First-principles data

We ran r²SCAN+rVV10 on FeTiAsSe2 in C2/m and found that its net spin moment is 0.00 μB/atom.